compound & method & remark & result \\
\hline
isolated Cr adatom at the B-type step (triangular microfacet) on Pd(111) & transition-state theory on RPBE with PBEsol's prefactor & the same calculation in r2SCAN+rVV10 missed its lab check on barriers; the adatom is metastable, as it's lower once it enters or rearranges the surface; the slab's magnetism may be an artefact; only a scale, as the barrier is under 3 kT & terrace hopping rate per path at 25 °C 2.1e+11 s⁻¹; terrace hopping rate per path at 100 °C 3.4e+11 s⁻¹; terrace hopping rate per path at 250 °C 5.8e+11 s⁻¹; terrace hopping rate per path at 400 °C 7.9e+11 s⁻¹ \\
lone Mg adatom at a B-type step edge on the Mg(0001) surface & transition-state theory on PBEsol with r2SCAN+rVV10's prefactor & the same calculation in r2SCAN+rVV10 missed its lab check on barriers; only a scale, as the barrier is under 3 kT & terrace hopping rate per path at 25 °C 1e+12 s⁻¹; terrace hopping rate per path at 100 °C 1.1e+12 s⁻¹; terrace hopping rate per path at 250 °C 1.3e+12 s⁻¹; terrace hopping rate per path at 400 °C 1.3e+12 s⁻¹ \\
isolated Bi adatom at the B-type step (triangular microfacet) on Rh(111) & transition-state theory on r2SCAN+rVV10 with PBEsol's prefactor & this method missed its lab check on barriers; the slab's magnetism may be an artefact & terrace hopping rate per path at 25 °C 5.7e+08 s⁻¹; terrace hopping rate per path at 100 °C 2.7e+09 s⁻¹; terrace hopping rate per path at 250 °C 1.6e+10 s⁻¹; terrace hopping rate per path at 400 °C 4.3e+10 s⁻¹ \\
Ag monomer at an A step (square microfacet) on Al(111) & transition-state theory on RPBE with r2SCAN+rVV10's prefactor & the same calculation in r2SCAN+rVV10 missed its lab check on barriers & terrace hopping rate per path at 25 °C 4.2e+10 s⁻¹ \\
Al monomer at a close-packed step on Au(100) & transition-state theory on PBEsol with r2SCAN+rVV10's prefactor & the same calculation in r2SCAN+rVV10 missed its lab check on barriers & terrace hopping rate per path at 25 °C 7.5e-05 s⁻¹; terrace hopping rate per path at 100 °C 0.20 s⁻¹; terrace hopping rate per path at 250 °C 1500 s⁻¹; terrace hopping rate per path at 400 °C 220000 s⁻¹ \\
Ag monomer at a close-packed step on V(110) & transition-state theory on PBEsol & the same calculation in r2SCAN+rVV10 missed its lab check on barriers & terrace hopping rate per path at 25 °C 3.7e+08 s⁻¹; terrace hopping rate per path at 100 °C 1.9e+09 s⁻¹; terrace hopping rate per path at 250 °C 1.2e+10 s⁻¹; terrace hopping rate per path at 400 °C 3.3e+10 s⁻¹ \\
a single Ni adatom at an A step (with a square microfacet) of Ir(111) & transition-state theory on RPBE with r2SCAN+rVV10's prefactor & the same calculation in r2SCAN+rVV10 missed its lab check on barriers; functionals disagree on its spin & terrace hopping rate per path at 25 °C 2.1e+09 s⁻¹; terrace hopping rate per path at 100 °C 8.9e+09 s⁻¹; terrace hopping rate per path at 250 °C 4.7e+10 s⁻¹; terrace hopping rate per path at 400 °C 1.2e+11 s⁻¹ \\
isolated Fe adatom at the B-type step (triangular microfacet) on Ti(0001) & transition-state theory on PBEsol & the same calculation in r2SCAN+rVV10 missed its lab check on barriers; the adatom is metastable, as it's lower once it enters or rearranges the surface; functionals disagree on its spin & terrace hopping rate per path at 25 °C 1.7e+08 s⁻¹; terrace hopping rate per path at 100 °C 1.2e+09 s⁻¹; terrace hopping rate per path at 250 °C 1.1e+10 s⁻¹; terrace hopping rate per path at 400 °C 3.7e+10 s⁻¹ \\
a single Bi adatom at a B step (with a triangular microfacet) of Ru(0001) & transition-state theory on r2SCAN+rVV10 with PBEsol's prefactor & this method missed its lab check on barriers; the slab's magnetism may be an artefact & terrace hopping rate per path at 25 °C 7.7e+08 s⁻¹; terrace hopping rate per path at 100 °C 3.4e+09 s⁻¹; terrace hopping rate per path at 250 °C 1.8e+10 s⁻¹; terrace hopping rate per path at 400 °C 4.6e+10 s⁻¹ \\
Nb monomer at a close-packed step on Ni(100) & transition-state theory on RPBE & the same calculation in r2SCAN+rVV10 missed its lab check on barriers; the adatom is metastable, as it's lower once it enters or rearranges the surface & terrace hopping rate per path at 25 °C 0.00036 s⁻¹; terrace hopping rate per path at 100 °C 0.57 s⁻¹; terrace hopping rate per path at 250 °C 2500 s⁻¹; terrace hopping rate per path at 400 °C 260000 s⁻¹ \\
a single Sn adatom at a close-packed step of Cu(100) & transition-state theory on r2SCAN+rVV10 & this method missed its lab check on barriers & terrace hopping rate per path at 25 °C 15000 s⁻¹; terrace hopping rate per path at 100 °C 650000 s⁻¹; terrace hopping rate per path at 250 °C 4.9e+07 s⁻¹; terrace hopping rate per path at 400 °C 5.4e+08 s⁻¹ \\
isolated Al adatom at the B-type step (triangular microfacet) on Hf(0001) & transition-state theory on r2SCAN+rVV10 with PBEsol's prefactor & this method missed its lab check on barriers; the slab's magnetism may be an artefact & terrace hopping rate per path at 25 °C 1e+08 s⁻¹; terrace hopping rate per path at 100 °C 9.1e+08 s⁻¹; terrace hopping rate per path at 250 °C 1.1e+10 s⁻¹; terrace hopping rate per path at 400 °C 4.3e+10 s⁻¹ \\
Zr monomer at an A step (square microfacet) on Re(0001) & transition-state theory on RPBE with r2SCAN+rVV10's prefactor & the same calculation in r2SCAN+rVV10 missed its lab check on barriers & terrace hopping rate per path at 25 °C 1.6e+10 s⁻¹; terrace hopping rate per path at 100 °C 4.2e+10 s⁻¹ \\
Nb monomer at an A step (square microfacet) on Pt(111) & transition-state theory on PBEsol & the same calculation in r2SCAN+rVV10 missed its lab check on barriers; the adatom is metastable, as it's lower once it enters or rearranges the surface; only a scale, as the barrier is under 3 kT & terrace hopping rate per path at 400 °C 2.2e+11 s⁻¹ \\
isolated Ti adatom at the B-type step (triangular microfacet) on Os(0001) & transition-state theory on r2SCAN+rVV10 & this method missed its lab check on barriers & terrace hopping rate per path at 25 °C 140000 s⁻¹; terrace hopping rate per path at 100 °C 4.3e+06 s⁻¹; terrace hopping rate per path at 250 °C 2.1e+08 s⁻¹; terrace hopping rate per path at 400 °C 1.9e+09 s⁻¹ \\
a single Cu adatom at an A step (with a square microfacet) of Zn(0001) & transition-state theory on r2SCAN+rVV10 & this method missed its lab check on barriers; the adatom is metastable, as it's lower once it enters or rearranges the surface & terrace hopping rate per path at 25 °C 1.1e+11 s⁻¹ \\